Task: estimate the optB88-vdW result for CaZnO2 in I4_1/amd.
Answer: volume per atom 12.0 Å³ per atom

Task: estimate the LDA result for LiNi2S4 in Fd-3m (remark: doubtful).
Answer: average DOS within approximately ±0.4 eV of the Fermi level 0.465 states/eV per atom